First-principles data

| crystal | symmetry | theory | remark | result |
|---|---|---|---|---|
| CaY3Ir8 | R3m | DFT (r2SCAN) | - | shear modulus μ 83.2 GPa; Young's modulus 220 GPa; Poisson's ratio σ 0.32; density 14.3 g/cm3; K 205 GPa; universal anisotropy 0.18 |
| rhombohedral BaPd6Ga12 | #166 | DFT (r2SCAN) | - | spectral reflectance R(λ) at 450 nm 66 %; spectral reflectance R(λ) at 550 nm 61 %; spectral reflectance R(λ) at 633 nm 63 %; spectral reflectance R(λ) at 650 nm 64 % |
| tetragonal CaHfRh | #129 | DFT (r2SCAN) | - | elastic constant C11 101 GPa; elastic constant C12 70.7 GPa; elastic constant C13 49.1 GPa; elastic constant C33 63.1 GPa; elastic constant C44 15.3 GPa; elastic constant C66 38.2 GPa |
| Fe2IrAl | F-43m | DFT (r2SCAN) | - | number of electrons in occupied 3d states per Fe atom 6.7; iron 3d band centre (filled states only, Fermi level at zero) -2.64 eV; number of electrons in occupied 5d states per Ir atom 8.2; iridium 5d band centre (filled states only, Fermi level at zero) -3.49 eV; number of electrons in occupied 3p states per Al atom 2.5; aluminum 3p band centre (filled states only, Fermi level at zero) -4.12 eV |
| monoclinic Ca2RhSnGe | #12 | DFT (r2SCAN) | - | mean net atomic charge of Ca from Bader analysis 1.37 e; mean net atomic charge of Rh from Bader analysis -1.26 e; mean net atomic charge of Sn from Bader analysis -0.20 e; mean net atomic charge of Ge from Bader analysis -1.28 e |
| cubic Sc2IrAg | #225 | DFT (r2SCAN) | - | shear modulus μ 40.1 GPa; Young's modulus 109 GPa; Poisson's ratio σ 0.36; density 9.02 g/cm3; K 132 GPa; universal anisotropy 0.43 |
| cubic Mg3MnS4 | #215 | DFT (r2SCAN) | - | AFM ordering temperature (T_N) 5.4 K; T_ord (mean field) 9.4 K; Weiss constant θ -28 K; spin-wave bandwidth 1.5 meV; spin-wave velocity along the fastest direction 1.2 km s⁻¹; lowest magnon velocity 0.65 km s⁻¹ |
| TlIn2PuCl6 | P21/c | r2SCAN+U | - | opposite-spin valence band edge below the VBM 0.40 eV; spin splitting between the conduction band edges 1.12 eV |
| monoclinic Be2FeF6 | #15 | r2SCAN+U shifted to the HSE06 gap | - | direct absorption onset at α = 1 μm⁻¹ 4.58 eV; calculated offset of the absorption onset above the band gap 0.39 eV; direct absorption onset at α = 10 μm⁻¹ 8.65 eV; α_dir(589 nm) 0.00 per μm; ideal solar cell efficiency for a 0.5 μm thick absorber with direct absorption only 0.0 % |
| rhombohedral RaSrPo2 | #166 | r2SCAN+rVV10 | - | calculated bandgap energy 1.88 eV |
| monoclinic Cs2SnAsH | #11 | r2SCAN+rVV10 | - | EFG V_zz (Sn) -17.7 ×10²¹ V/m²; EFG asymmetry (Sn) 0.12; EFG V_zz (As) -20.5 ×10²¹ V/m²; EFG asymmetry (As) 0.47; unsigned quadrupole coupling constant (QCC) of As 155 MHz; max. NQR freq. (As) 80.1 MHz |
| trigonal HoYCBr2 | #156 | r2SCAN+rVV10 shifted to the HSE06 gap | 4f levels left out | calculated offset of the absorption onset above the band gap 0.10 eV; direct absorption onset at α = 10 μm⁻¹ 1.66 eV; α_dir(589 nm) 19 per μm; ideal solar cell efficiency for a 0.5 μm thick absorber with direct absorption only 27.8 % |